DFT results

1. 4H SiC(0001)B on F-43m GaN(111)A: r2SCAN+rVV10 shortest distance across 1.94 Å
2. MoN(11-20) (P6_3mc)/MoS2(0001) (P6_3/mmc): r2SCAN+rVV10 shortest distance across 2.47 Å, interface dipole -0.705 eV
3. Al(111) (Fm-3m)/SrV2O6(001) (Pnma): r2SCAN+rVV10 shortest distance across 1.78 Å, interface dipole -0.522 eV
4. TmIn3(100) (Pm-3m)/LiAlGe(110) (F-43m): r2SCAN+rVV10 shortest distance across 2.75 Å, interface dipole -0.0267 eV
5. Ta2C(0001) (P-3m1)/LaGaO3(110) (Pnma): r2SCAN+rVV10 shortest distance across 2.13 Å, interface dipole 1.44 eV
6. Cmcm YSi(111) on R-3m AgInO2(01-12): r2SCAN+rVV10 shortest distance across 1.70 Å, interface dipole -0.674 eV
7. I4/mmm NbPd3(001) on I-4 Cu2ZnSnS4(100): r2SCAN+rVV10 shortest distance across 2.40 Å, interface dipole -0.165 eV
8. NdGa2(0001) (P6/mmm)/BaMg2Sb2(0001) (P-3m1): r2SCAN+rVV10 shortest distance across 3.06 Å, interface dipole 0.300 eV
9. Fm-3m Pt(100) on Pnma CaZrO3(010): r2SCAN+rVV10 shortest distance across 2.05 Å, interface dipole 1.29 eV
10. W5Si3(110) (I4/mcm)/AlP(110) (F-43m): r2SCAN+rVV10 shortest distance across 2.33 Å, interface dipole -0.136 eV
11. Mg(0001) (P6_3/mmc)/MoS2(0001) (P6_3/mmc), coincidence cell 2: r2SCAN+rVV10 shortest distance across 2.64 Å, interface dipole -0.949 eV
12. ThIr5(11-21) (P6/mmm)/Na2PtO2(011) (Immm): r2SCAN+rVV10 shortest distance across 2.39 Å, interface dipole 2.66 eV
13. TiAl3(112) (I4/mmm)/CaMoO4(001) (I4_1/a): r2SCAN+rVV10 shortest distance across 1.81 Å, interface dipole -0.105 eV
14. Nb2AlC(0001) (P6_3/mmc)/AlGaN2(100) (Pmc2_1) [wurtzite (11-20)]: r2SCAN+rVV10 shortest distance across 2.17 Å, interface dipole 0.654 eV
15. CoSi2(110) (Fm-3m)/CdS(110) (F-43m): r2SCAN+rVV10 shortest distance across 2.30 Å, interface dipole 0.143 eV
16. WTe2(001) (Pmn2_1)/BeSe(111)A (F-43m), coincidence cell 2: r2SCAN+rVV10 shortest distance across 2.63 Å, interface dipole -0.558 eV
17. TmAu(100) (Pm-3m)/YSF(10-10) (P6_3/mmc): r2SCAN+rVV10 shortest distance across 2.21 Å, interface dipole 0.211 eV
18. V3B2(100) (P4/mbm)/SrH2(100) (Pnma): r2SCAN+rVV10 shortest distance across 1.78 Å, interface dipole 1.95 eV
19. P6/mmm BaAg5(0001) on P3121 AlAsO4(0001): r2SCAN+rVV10 shortest distance across 2.55 Å, interface dipole -1.87 eV
20. Pm-3m VTc(100) on I-42d AgAlS2(101): r2SCAN+rVV10 shortest distance across 2.47 Å, interface dipole -0.247 eV
21. Ba2BiSbO6(01-12) (R-3)/Ga2O3(100) (C2/m), coincidence cell 2: r2SCAN+rVV10 shortest distance across 1.89 Å
22. Pm-3m HfIr3(110) on R-3c AlF3(10-14): r2SCAN+rVV10 shortest distance across 2.06 Å, interface dipole -2.11 eV
23. I4/mmm MoSi2(001) on R-3m AgScO2(01-12), fit 2: r2SCAN+rVV10 shortest distance across 1.66 Å, interface dipole 1.01 eV
24. Zr2InN(0001) (P6_3/mmc)/BaS3(001) (P-42_1m): r2SCAN+rVV10 shortest distance across 2.51 Å, interface dipole 0.254 eV
25. PaAs(100) (Fm-3m)/BN(100) (F-43m): r2SCAN+rVV10 shortest distance across 2.07 Å, interface dipole -3.73 eV
26. Pm-3m NiAl(110) on P31c Si3N4(10-10): r2SCAN+rVV10 shortest distance across 1.83 Å, interface dipole -0.931 eV
27. Fm-3m Rh(111) on P41212 SiO2(101): r2SCAN+rVV10 shortest distance across 2.08 Å, interface dipole -2.38 eV
28. Fm-3m TiN(100) on R-3m NaScO2(10-14): r2SCAN+rVV10 shortest distance across 2.32 Å, interface dipole 0.865 eV
29. TiN(100) (Fm-3m)/CaO2(001) (I4/mmm): r2SCAN+rVV10 shortest distance across 1.71 Å, interface dipole 0.0416 eV
30. YSb(100) (Fm-3m)/HfSiO4(110) (I4_1/amd): r2SCAN+rVV10 shortest distance across 2.24 Å, interface dipole -0.258 eV
31. NbP(001) (I4_1md)/CaO2(001) (I4/mmm): r2SCAN+rVV10 shortest distance across 1.97 Å, interface dipole -1.30 eV
32. Fm-3m NbN(100) on Pnma GaO2H(100): r2SCAN+rVV10 shortest distance across 1.89 Å, interface dipole -1.66 eV